Calculated properties

The reaction [C4H9S]* + Ta(NtBu)(NMe2)3 → NMe2* + [C4H9S]Ta(NtBu)(NMe2)2 (Ta(NtBu)(NMe2)3 = (tert-butylimido)tris(dimethylamido)tantalum) at a full inhibitor layer of butanethiol (bound by BuSH → C4H9S* + ½ H2; 6.1 per nm²), less one molecule per cell, on W(110) (clean surface) (1.48 nm² supercell) was studied in rev-vdW-DF2//r2SCAN+rVV10 (remark: not checked against measurements; from a constrained structure, not a true saddle; the reference layer relaxed to a lower form), where its transition-state energy (relative to the separated reactants) equals 5.65 eV and its activation barrier (from the adsorbed state) equals 6.27 eV.

The reaction OH* + toluidine → C7H8N* + H2O (toluidine = p-toluidine) on a-HfO2 (6.7 OH/nm²) (at a gas pressure of 10 Pa, in a 1.19 nm² simulation cell) was studied in transition-state theory on optB88-vdW//r2SCAN+rVV10 (remark: r2SCAN+rVV10 missed its lab check on sticking probabilities; one patch of a glass that a learned potential made), where its log10 of the net rate per site in s⁻¹, ignoring competing reactions (150 °C) equals -5.6, its log10 of the net rate per site in s⁻¹, ignoring competing reactions (250 °C) equals -1.9, its log10 of the net rate per site in s⁻¹, ignoring competing reactions (350 °C) equals -1.1 and its log10 of the net rate per site in s⁻¹, ignoring competing reactions (450 °C) equals -0.6.

Within optB88-vdW//r2SCAN+rVV10, the reaction Co(C5H5)* + H2 → CoH* + CpH on methylated amorphous SiO2 (a model of SiOCH), with 2.8 Si-CH3 and 1.4 OH per nm², carrying the product of O-H* + CoCp2 → O-Co(C5H5)* + CpH (1.45 nm² supercell) (remark: not checked against measurements; a spin crossing wasn't calculated; one patch of a glass that a learned potential made; the precursor's own reaction is doubtful; the slab may have a lower form) is found to have an activation barrier (from the adsorbed state) of 0.70 eV and a transition-state energy (relative to the separated reactants) of 0.06 eV.

The reaction HfCp2Me2 → C12H15Hf* + H* (by C-H scission; HfCp2Me2 = bis(cyclopentadienyl)dimethylhafnium) at a full inhibitor layer of acetic acid (bound by AcOH → C2H3O2* + ½ H2; 7.6 per nm²) on Ru(0001) (clean surface) (1.57 nm² supercell) was studied in rev-vdW-DF2//r2SCAN+rVV10 (remark: not checked against measurements; a surface atom is drawn up, over an unknown barrier; from a constrained structure, not a true saddle; the inhibitors move aside, over an unknown barrier), where its transition-state energy (relative to the separated reactants) equals 5.70 eV, its activation barrier (from the adsorbed state) equals 6.11 eV and its shift of the transition-state energy by the inhibitor (inhibited less uninhibited surface, each at its best site) equals 6.74 eV.

Within transition-state theory on optB88-vdW//r2SCAN+rVV10, the reaction Ru(tmm)(CO)3 → Ru(tmm)(CO)2* + CO* (Ru(tmm)(CO)3 = tricarbonyl(trimethylenemethane)ruthenium) at a full inhibitor layer of acetylacetone (enol) (bound by Hacac → C5H7O2* + ½ H2; 2.7 per nm²) on Cu(111) (clean surface) (at a gas pressure of 10 Pa, in a 1.48 nm² simulation cell) (remark: not checked against measurements; from a constrained structure, not a true saddle; the inhibitors move aside, over an unknown barrier; the product can fall back, so it assumes a further step that takes 1 s; the top may be a constrained point on the way into the layer; with estimated vibrations) is found to have a log10 of the net rate per site in s⁻¹, ignoring competing reactions (150 °C) of -9.1.

The reaction MoO2Cl2 → MoO2Cl* + Cl* at a full inhibitor layer of iodoethane (bound by EtI → C2H5* + I*; 1.7 per nm²), less one molecule per cell, on clean TiN(100) (1.78 nm² supercell) was studied in r2SCAN+rVV10 (remark: not checked against measurements; its electronic state is in doubt), where its reaction energy (from the separated reactants to the adsorbed products) equals -3.53 eV.